DFT results

| Compound | Space group | Functional | Remark | Energy of formation [eV per atom] |
|---|---|---|---|---|
| orthorhombic Sn2Al2Mg4CaSr | #38 | PET-MAD-S 1.6 (machine-learned potential) | - | -0.3 |
| orthorhombic In4NP3 | #38 | r²SCAN+rVV10 | - | -0.2 |
| trigonal ZnCd4MgS6 | #156 | DFT (PBEsol) | - | -0.8 |
| BaTiF6 | Cmme | r²SCAN+D3(BJ) | - | -3.9 |
| rhombohedral WMo2B6 | #166 | optB86b-vdW | - | -0.2 |
| WPt3 | Pmmm | SG4 | - | -0.3 |
| tetragonal PtTa | #129 | optB88-vdW | - | -0.6 |
| rhombohedral W2Sr3O9 | #166 | r2SCAN meta-GGA | - | -2.9 |
| Co3CuN | Pm-3m | LAK | - | 0.1 |
| tetragonal Nb3Zr5 | #123 | r²SCAN+D3(BJ)-ATM | - | 0.1 |
| tetragonal Al2ZnV | #119 | LAK | - | -0.2 |
| orthorhombic BiAg2Cs | #59 | r2SCAN meta-GGA | - | -0.2 |
| hexagonal AlCu2Hf | #194 | HSE06 hybrid DFT | doubtful: it includes the strain energy of another functional's geometry | -0.3 |
| trigonal Zn3SnSe3Te | #156 | DFT-LDA | - | -0.4 |
| cubic Ag4PdSc | #216 | optB86b-vdW | - | -0.1 |
| orthorhombic Zr3YN4 | #65 | WC | doubtful: it includes the strain energy of another functional's geometry | -1.9 |
| orthorhombic TiZr2N3 | #71 | r²SCAN+D3(BJ) | - | -2.0 |
| BaSrTe2 | R3m | DFT-LDA | - | -1.7 |
| Mg2ZrIn | P4/mmm | HSE06 hybrid DFT | - | -0.2 |
| Gd3GaO6 | R3 | DFT (PBEsol) | - | -3.0 |
| tetragonal Mg2NF | #141 | PET-MAD-S 1.6 (machine-learned potential) | - | -2.1 |
| monoclinic BiSbS2Te | #10 | rVV10 | - | -0.3 |
| cubic SnAlPt | #216 | DFT (PBEsol) | - | -0.7 |
| trigonal WTiC | #157 | r²SCAN+SOC | - | -0.5 |